r²SCAN+rVV10 predicts that CsRbAs (space group Pmma) has a dNN(As–As) of 2.40 Å, a nearest-neighbour bond length d(Rb–As) of 3.48 Å and a nearest-neighbour bond length d(Cs–As) of 3.65 Å.
r²SCAN+rVV10 gives Sr3Bi2O (space group Pbam) a nearest-neighbour bond length d(Sr–O) of 2.36 Å and a dNN(Bi–Bi) of 3.02 Å.
DFT-r2SCAN predicts that Y5Ni2In (space group I4/mcm) has a dNN(Ni–Ni) of 2.73 Å, a nearest-neighbour bond length d(Y–Ni) of 2.86 Å and a nearest-neighbour bond length d(Y–In) of 3.28 Å.
r²SCAN+rVV10 gives FrNa4I5 (space group C2/m) a nearest-neighbour bond length d(Na–I) of 3.11 Å and a nearest-neighbour bond length d(Fr–I) of 3.79 Å.
DFT-r2SCAN gives SrHf(PO4)2 (space group C2/c) a nearest-neighbour bond length d(P–O) of 1.51 Å, a nearest-neighbour bond length d(Hf–O) of 2.01 Å and a nearest-neighbour bond length d(Sr–O) of 2.65 Å.
r²SCAN+U predicts that Tl2Cu(CO3)2 (space group P21/c) has a nearest-neighbour bond length d(C–O) of 1.27 Å, a nearest-neighbour bond length d(Cu–O) of 1.96 Å and a nearest-neighbour bond length d(Tl–O) of 2.59 Å.
DFT-r2SCAN gives Cs2ReF6 (space group P-3m1) a nearest-neighbour bond length d(Re–F) of 1.97 Å and a nearest-neighbour bond length d(Cs–F) of 3.13 Å.
DFT-r2SCAN predicts that Ta3Nb4W2 (space group C2/m) has a dNN(W–W) of 2.77 Å, a nearest-neighbour bond length d(Nb–W) of 2.79 Å, a nearest-neighbour bond length d(Ta–W) of 2.79 Å, a dNN(Nb–Nb) of 2.80 Å and a nearest-neighbour bond length d(Ta–Nb) of 2.82 Å.
DFT-r2SCAN predicts that Ir2AgB2 (space group I4/mmm) has a dNN(B–B) of 2.07 Å, a nearest-neighbour bond length d(Ir–B) of 2.11 Å and a nearest-neighbour bond length d(Ir–Ag) of 2.88 Å.
r²SCAN+rVV10 predicts that C4H4O2N2 (space group P21/c) has a nearest-neighbour bond length d(C–H) of 1.08 Å and a nearest-neighbour bond length d(O–N) of 1.29 Å.
r²SCAN+U gives Ba2GdPuO6 (space group Fm-3m) a nearest-neighbour bond length d(Pu–O) of 2.13 Å, a nearest-neighbour bond length d(Gd–O) of 2.25 Å and a nearest-neighbour bond length d(Ba–O) of 3.10 Å.
r²SCAN+U predicts that Pr4V5Si4O22 (space group P-1) has a nearest-neighbour bond length d(Si–O) of 1.59 Å, a nearest-neighbour bond length d(V–O) of 1.95 Å and a nearest-neighbour bond length d(Pr–O) of 2.42 Å.
DFT-r2SCAN gives YZnIn (space group P-6m2) a nearest-neighbour bond length d(Zn–In) of 2.67 Å and a nearest-neighbour bond length d(Y–Zn) of 3.24 Å.
r²SCAN+rVV10 predicts that C20H16 (space group P-1) has a nearest-neighbour bond length d(C–H) of 1.07 Å and a dNN(C–C) of 1.21 Å.
r²SCAN+U predicts that BaUNbO6 (space group P-31c) has a nearest-neighbour bond length d(Nb–O) of 2.00 Å, a nearest-neighbour bond length d(U–O) of 2.15 Å and a nearest-neighbour bond length d(Ba–O) of 2.73 Å.
r²SCAN+rVV10 gives Na3SrEu2BiSb2 (space group Amm2) a nearest-neighbour bond length d(Na–Bi) of 3.11 Å, a nearest-neighbour bond length d(Na–Sb) of 3.13 Å, a nearest-neighbour bond length d(Eu–Sb) of 3.42 Å and a nearest-neighbour bond length d(Sr–Sb) of 3.46 Å.